{"formula": "Ga3InSe5", "sg": "P1, no. 1", "case": "(011) facet", "xc": "r2SCAN+rVV10", "surface energy σ [J/m²]": 0.4}
{"formula": "Rb2Sc6S9", "sg": "P-31m", "case": "(0001) surface", "xc": "r2SCAN", "surface energy σ [J/m²]": 0.2}
{"formula": "SnZnSiO5", "sg": "P2_1/m, no. 11", "case": "(001) facet", "xc": "r2SCAN", "surface energy σ [J/m²]": 1.2}
{"formula": "Mg2BeZn3P4", "sg": "P-3m1", "case": "(0001) surface", "xc": "r2SCAN", "surface energy σ [J/m²]": 0.5}